Calculated properties

formula, space group, system, functional, calculated band gap Eg [eV]
RbTlCuAuI4, C2, "+1% uniaxial strain along [100], other dimensions held", r2SCAN meta-GGA, 2.58
GaAl₆BN₈, F4̄3m, -, HSE06 hybrid DFT, 4.50
AlHBr, Immm, with the lattice vectors of TlHBr, HISS, 2.67
lithium lanthanum yttrium selenide Li₂LaYSe₄, P2/m, -, DFT (PBEsol), 1.43